Simulation summary

| Crystal | Symmetry | System | Method | Remark | Substitution energy [eV] |
|---|---|---|---|---|---|
| In3Ga5N8 | P3m1 | Cd substituting for Ga (site 3 of 5), 1 in 15 | PET-OMat-S (machine-learned potential) | - | 2.71 |
| HfTiSe<sub>4</sub> | #164 | titanium-site zirconium (Zr<sub>Ti</sub>), sublattice concentration 1/4 | PBE | doubtful: it includes the strain energy of another functional's geometry | -0.80 |
| post-perovskite CaIrO<sub>3</sub> | - | oxygen-site fluorine (F<sub>O</sub>) (5-fold site), sublattice concentration 1/18 | PBEsol | doubtful | -0.40 |
| Hf<sub>2</sub>SSe<sub>3</sub> | #6 | selenium-site antimony (Sb<sub>Se</sub>) (site 1 of 3), sublattice concentration 1/12 | PET-OMat-S+D3(BJ) (machine-learned potential) | - | 2.63 |
| HfTa2Nb3N6 | Pm | Zr substituting for Nb (site 1 of 3), 1 in 6 | optB88-vdW | doubtful: it includes the strain energy of another functional's geometry | -1.23 |
| HfTiSe<sub>2</sub>Te<sub>2</sub> | #10 | selenium-site bismuth (Bi<sub>Se</sub>), sublattice concentration 1/8 | MACE-MPA-0 (machine-learned potential) | doubtful: it includes the strain energy of another functional's geometry | 1.98 |
| Ta<sub>2</sub>O<sub>5</sub> | #65 | tantalum-site niobium (Nb<sub>Ta</sub>), sublattice concentration 1/8 | LDA | doubtful | 0.54 |
| Pt<sub>5</sub>Au<sub>3</sub> | #139 | gold-site silver (Ag<sub>Au</sub>) (next to 4 Au and 8 Pt), sublattice concentration 1/12 | PW91 | doubtful: it includes the strain energy of another functional's geometry | -0.22 |
| Ba<sub>2</sub>ZrTiO<sub>6</sub> | #225 | oxygen-site nitrogen (N<sub>O</sub>), sublattice concentration 1/24 | PBEsol | - | 5.46 |
| InGa<sub>2</sub>PAs<sub>2</sub> | #8 | phosphorus-site germanium (Ge<sub>P</sub>), sublattice concentration 1/5 | PET-MAD-S 1.6 (machine-learned potential) | - | 1.46 |
| WSSe | P-6m2 | As substituting for Se, 1 in 8 | PBE+D3(BJ) | - | 1.61 |
| ScGaAl<sub>2</sub>N<sub>4</sub> | #6 | nitrogen-site oxygen (O<sub>N</sub>) (next to 3 Al and 1 Sc), +3% in-plane biaxial strain, (010)-oriented (hexagonal parent {11-20}), doping level 1 in 16 | vdW-DF-cx | doubtful: it includes the strain energy of another functional's geometry | -0.56 |
| GaAl | Aem2 | Pb substituting for Ga, 1 in 16 | revPBE | doubtful: it includes the strain energy of another functional's geometry | 0.58 |
| Zr<sub>3</sub>N<sub>2</sub> | #167 | nitrogen-site oxygen (O<sub>N</sub>), sublattice concentration 1/12 | MACE-MPA-0 (machine-learned potential) | - | -1.65 |
| Tl<sub>3</sub>AsO<sub>4</sub> | #173 | arsenic-site silicon (Si<sub>As</sub>), sublattice concentration 1/4 | AM05 | doubtful: it includes the strain energy of another functional's geometry | -2.65 |
| defect chalcopyrite ZnGa2S4 | I-4 | Cd substituting for Zn, 1 in 5 | r2SCAN | - | 0.42 |
| TaWO<sub>4</sub> | #65 | oxygen-site chlorine (Cl<sub>O</sub>) (next to 2 Ta and 1 W), sublattice concentration 1/16 | PBEsol | doubtful: the cell isn't fully relaxed | 4.34 |
| TlAlF<sub>4</sub> | #140 | aluminum-site zinc (Zn<sub>Al</sub>), sublattice concentration 1/4 | SevenNet-l3i5 (machine-learned potential) | - | 6.17 |
| Cu<sub>3</sub>BiS<sub>3</sub> | #19 | sulfur-site iodine (I<sub>S</sub>) (site 2 of 3), sublattice concentration 1/12 | PBEsol | doubtful: it includes the strain energy of another functional's geometry | 0.83 |
| wurtz-stannite Li<sub>2</sub>CdSnS<sub>4</sub> | - | sulfur-site chlorine (Cl<sub>S</sub>) (site 2 of 3), sublattice concentration 1/16 | PBE | - | -0.07 |
| B2 PdMn | Pm-3m | Zn substituting for Mn, 1 in 16 | PET-OMat-S (machine-learned potential) | - | -0.82 |
| Ge2PBr | - | Si substituting for P in a sheet, under +2% of biaxial strain in its plane, 1 in 8 | PBE | doubtful: it includes the strain energy of another functional's geometry | 1.16 |
| Al<sub>5</sub>BN<sub>4</sub>P<sub>2</sub> | #156 | phosphorus-site sulfur (S<sub>P</sub>) (3-fold site), sublattice concentration 1/8 | SevenNet-0 (machine-learned potential) | - | -0.01 |
| LaPtSb | #216 | antimony-site cadmium (Cd<sub>Sb</sub>), sublattice concentration 1/8 | PET-OMAD-S (machine-learned potential) | - | 1.51 |
| La<sub>3</sub>Al<sub>11</sub> | #12 | aluminum-site tin (Sn<sub>Al</sub>) (12-fold site), sublattice concentration 1/22 | LDA | doubtful: it includes the strain energy of another functional's geometry | 0.13 |
| HfZrGeTiO8 | I-4 | Bi substituting for Hf, 1 in 4 | AM05 | doubtful: it includes the strain energy of another functional's geometry | 8.70 |
| GeSi<sub>2</sub> | #8 | silicon-site gallium (Ga<sub>Si</sub>) (site 8 of 8), sublattice concentration 1/16 | PBE | doubtful: it includes the strain energy of another functional's geometry | 0.47 |
| delafossite CuInO<sub>2</sub> | - | indium-site scandium (Sc<sub>In</sub>), sublattice concentration 1/7 | MACE-MPA-0+D3(BJ) (machine-learned potential) | - | -4.72 |
| Ge<sub>7</sub>Si<sub>3</sub> | #8 | germanium-site antimony (Sb<sub>Ge</sub>) (site 1 of 7), sublattice concentration 1/21 | PBEsol | - | 0.89 |
| Ga3AlN3P | P3m1 | In substituting for Ga (site 3 of 3), 1 in 12 | PBEsol | - | 0.72 |
| NbNiSi | F-43m | Pt substituting for Ni, 1 in 8 | PBE | doubtful: it includes the strain energy of another functional's geometry | -0.22 |
| TaNb<sub>2</sub>P<sub>3</sub> | #187 | niobium-site hafnium (Hf<sub>Nb</sub>), sublattice concentration 1/8 | PBEsol | doubtful: it includes the strain energy of another functional's geometry | -0.07 |